r2SCAN run on monoclinic Ca-Ag-Zn compound CaAgZn [C2/m] finished: total magnetic moment per atom = 0.0 Bohr magnetons per atom
r²SCAN+rVV10 run on tetragonal potassium tetrafluorochlorate [I4/mcm] finished: total magnetic moment per atom = 0.0 Bohr magnetons per atom
r2SCAN run on monoclinic beryllium gallium oxide BeGa₂O₄ [P2₁/m] finished: total magnetic moment per atom = 0.0 Bohr magnetons per atom
r2SCAN run on tetragonal Cs-K-Au compound Cs₂K₂Au [P4/mmm] (remark: the magnetic order is undecided) finished: total magnetic moment per atom = 0.0 Bohr magnetons per atom